[HSE06 ΔSCF on r2SCAN+rVV10 geometries] pristine (-111) facet of m-HfO2, surface O atom (bonded to H and 2 Hf; 0.1 Å above the adsorbate-free surface's top heavy atom) beside reacted acetic acid (split into C2H3O2 (on Hf) and H (on O)), adsorbed at an areal density of 0.76/nm² (remark: its lab check passed, but had no case like this; other products may be lower): O 1s XPS binding energy referred to the vacuum level of the surface before adsorption and calibrated to a single measured peak = 537.24 eV, oxygen 1s core-electron binding energy shift (ΔCEBE) from the same level in the substrate = 1.75 eV
[r2SCAN meta-GGA] monoclinic Ga2O3, interstitial Al diffusion, path: the lowest for long-range travel along one line, charge +3 (remark: not checked against measurements): activation energy for migration = 0.75 eV
[r2SCAN meta-GGA] amorphous InGaO_x (In/Ga = 1/1), O atom (bonded to 2 In and 1 Ga; 3.80 Å from the defect) at an O vacancy (charge +2; the missing O was bonded to 3 In and 1 Ga; nearest metals In at 2.2 Å, Ga at 2.3 Å, In at 2.5 Å, In at 2.6 Å and Ga at 3.8 Å) (remark: such values missed their lab check; a learned potential made the glass; the sign means little, as η is near 1): oxygen-17 quadrupolar coupling C_Q = 6.06 MHz, quadrupolar asymmetry = 0.92
[PBE0-D3(BJ)] gas-phase reaction SiH3N(CH3)2 → SiH2N(CH3)2 + H (remark: not checked against measurements): molar reaction enthalpy at 298 K = 351.0 kJ mol⁻¹, reaction entropy at 298 K and 1 bar = 115 J/(mol K)